With RPBE, we obtain for the (011) surface of Ni4Pd5 (Immm) a H adsorption energy (RPBE) of -0.26 eV, a CO adsorption energy (RPBE) of -1.37 eV and a ΔE_H* − ΔE_CO* from RPBE of 1.11 eV. With RPBE, we obtain for Zn₄CuNi₃ (001) (P4/mmm) (remark: relaxed again to a volume 8% larger than its try's) a H adsorption energy (RPBE) of 0.07 eV, a CH₃ adsorption energy (RPBE) of 0.97 eV and a ΔE_H* − ΔE_CH₃* from RPBE of -0.90 eV. Calculations on InNi₂O₄ (311) (Fd3̄m) with RPBE yield a H adsorption energy (RPBE) of -1.10 eV. With RPBE, we obtain for BiRh₂Sb (001) (Amm2) a H adsorption energy (RPBE) of -0.16 eV. Calculations on tau-boride Al₂Co₂₁B₆ (111) with RPBE yield a H adsorption energy (RPBE) of -0.56 eV. With RPBE, we obtain for SnCaK₂O₄ (101̄) (P2/c) a H adsorption energy (RPBE) of -0.08 eV. With RPBE, we obtain for Au₃W₈Ti₄ (001) (I4/mmm) (slab: large) a H adsorption energy (RPBE) of 0.19 eV. With RPBE, we obtain for the (0001) surface of Ti4Ta2Ga3C4 (P-6m2) (slab: large) a H adsorption energy (RPBE) of -0.25 eV.